Calculated properties

Within r²SCAN, monoclinic Ti$_{3}$VCr$_{2}$N$_{6}$ (space group C2/m, no. 12) is found to have a mean distance from Cr to its 6 nearest neighbours of 2.081 Å and a mean distance from V to its 6 nearest neighbours of 2.112 Å. orthorhombic Ir$_{2}$CrGaO$_{8}$ (space group Immm, no. 71) was studied in r²SCAN, where its mean distance from Cr to its 6 nearest neighbours equals 1.943 Å.